DFT results

Within r²SCAN+D3(BJ), a two-dimensional structure of ZrSn2S6 in No. 12 (2 layers) is found to have an electron affinity of 5.68 eV.
Within PBEsol+D3, the Al2NP(100) surface in No. 115 (12.4 Å film) (remark: doubtful: it includes the strain energy of another functional's geometry) is found to have a surface formation energy of 1.27 J m-2.
the gallium antimonide-I(110) surface (4.4 Å film) was studied in HSE06 hybrid DFT, where its electron affinity equals 3.65 eV. Measurements on the (110) surface of GaSb (F-43m) find an electron affinity of 4.06 eV (single crystal, (110) face, photoelectric threshold minus gap).
A neutral Al self-interstitial in Ta6AlSiC4 in No. 187 (48-atom cell, from the pure elements) was studied in r²SCAN+rVV10 (remark: doubtful: it includes the strain energy of another functional's geometry), where its formation energy E_f equals 2.85 eV.
the Au5Ag(100) surface in No. 12 (21.5 Å film) was studied in EAM (force field), where its surface formation energy equals 1.00 J m-2.
Within PET-MAD-S 1.6 (machine-learned potential), the cubic aluminum antimonide(110) surface (13.1 Å film) is found to have a surface formation energy of 0.66 J m-2.
A substitutional Al impurity at the Ga site (site 1 of 3) in ordered CuIn0.25Ga0.75O2 in No. 10 (1 in 6) was studied in r2SCAN meta-GGA, where its a equals 5.282 Å, its lattice parameter b equals 3.029 Å, its unit cell dimension c equals 11.46 Å, its doped-site bond distance d_avg, averaged over the 6 nearest neighbours equals 1.956 Å and its relative variation of the volume per atom equals -1.018 %.
Within DFT (PBEsol), a neutral Al self-interstitial in InGaAlP3 in No. 44 (30-atom cell, from the pure elements) (remark: doubtful: it includes the strain energy of another functional's geometry) is found to have a formation energy E_f of 3.00 eV.
Within r2SCAN meta-GGA, the (001) surface of Co2NiCu2 in Immm (12.4 Å film) is found to have an E_vac − EF of 4.17 eV.
Within vdW-DF-cx, a two-dimensional structure of LuVS6 in No. 6 (2 layers) is found to have a D(E) averaged from about 0.2 eV below to about 0.2 eV above EF of 0.287 states/eV per atom.
A substitutional Li impurity at the Ni site (site 1 of 6) in MnFe2Pt3Ni6 in No. 25 (16.7% Li) was studied in RPBE, where its D(E) averaged from about 0.4 eV below to about 0.4 eV above EF equals 0.763 states/eV per atom, its spin polarisation of the electronic states near the Fermi level equals -30.36 %, its net magnetic moment of the simulation cell (spin only) equals 13.47 μ_B and its largest atomic spin magnetic moment equals 3.490 μ_B.
Within DFT (PBE), the (11-20) face of MnB2 (manganese diboride) in No. 191 (7.5 Å film) (remark: not the ground state) is found to have a net magnetic moment μ of 0.66 Bohr magnetons per atom.
Within PBE+D3(BJ), a two-dimensional structure of InS (indium monosulfide) in No. 187 (2 layers) is found to have an ionization potential (IP) of 6.10 eV.
Sn3S2Se4 in No. 8 was studied in DFT-LDA, where its hole conductivity effective mass (directional harmonic mean) equals 0.561 m0.
Within DFT (PBEsol), LaFe2Ge2 in No. 139 is found to have a D(E) averaged from about 0.2 eV below to about 0.2 eV above EF of 0.816 states/eV per atom.
Within DFT (PBEsol), ordered HfGa0.5Al0.5 in No. 65 is found to have a D(E) averaged from about 0.4 eV below to about 0.4 eV above EF of 0.699 states/eV per atom.
Within PET-MAD-S 1.6 (machine-learned potential), a neutral missing Ge atom in Si2CGe in No. 115 (32-atom cell, from the pure elements) is found to have a formation energy E_f of 0.19 eV.
Hf5C2N3 in No. 139 was studied in PET-MAD-S 1.6 (machine-learned potential), where its atomic volume equals 12.0 Å3/atom.
Within PET-OMAD-S (machine-learned potential), the B-type yttria(100) surface (11.3 Å film) is found to have a surface formation energy of 1.22 J m-2. Experiment gives Y2O3 (monoclinic, C2/m) a mean surface energy of 2.78 J/m² (surface enthalpy).
The (010) surface of TiPtSi2 in Pmc21 (14.0 Å film) was studied in DFT (PBE), where its E_vac − EF equals 4.76 eV.
the CoNiGeSi(001) surface in No. 11 (11.7 Å film) was studied in PET-OMat-S (machine-learned potential), where its surface formation energy equals 1.51 J m-2.
Within TPSS, a two-dimensional structure of MnBi2Te4 in No. 166 (2 layers) is found to have a largest atomic spin magnetic moment of 4.188 μ_B.
Within DFT (PBEsol), ordered AlP0.4As0.6 in No. 119 (remark: doubtful) is found to have an effective mass of electrons of 0.32 m0.
A two-dimensional structure of ordered Cd0.75Hg0.25Cl1.25Br0.75 in No. 8 (1 layer) was studied in MACE-MPA-0+D3(BJ) (machine-learned potential), where its E_f equals -1.05 eV atom⁻¹.
Within DFT (PBEsol), ordered Hf0.5Zr0.5O2 in No. 88 is found to have an a of 5.057 Å and a unit cell dimension c of 10.34 Å.
Within MACE-MPA-0+D3(BJ) (machine-learned potential), H5P3O10 in No. 2 is found to have a GH of 24.52 GPa, a Hill-averaged Young's modulus of 60.09 GPa, a Γ-point frequency of the computational cell's topmost phonon branch of 3396 cm^-1 and an isotropic Poisson ratio (VRH) of 0.225.
A neutral Sb-on-As antisite (site 2 of 2) in Ga2AsSb in Pmm2 (24-atom cell) was studied in DFT (PBE), where its mean outward relaxation of the nearest neighbours around the defect equals 0.122 Å and its maximum host-atom displacement Δr_max equals 0.133 Å.
ordered InTe0.5S0.5 in No. 31 was studied in HSE06@PBE, where its calculated band gap Eg equals 0.69 eV.
A two-dimensional structure of 2H-lead(II) iodide (3 layers) was studied in PBE+D3(BJ), where its effective mass of electrons equals 0.25 m0.
Within DFT (PBEsol), the (11-20) surface of Al2GaP2As in P3m1 (3.9 Å film) is found to have an ionization potential (IP) of 5.77 eV.
ordered Mg0.25Cd0.5Zn0.25S in No. 156 was studied in GLLB-SC, where its calculated band gap Eg equals 2.96 eV.
Within DFT (PBE), the ordered Ba1.5Sr0.5Bi(100) surface in No. 71 (10.6 Å film) is found to have an electron affinity of 2.25 eV.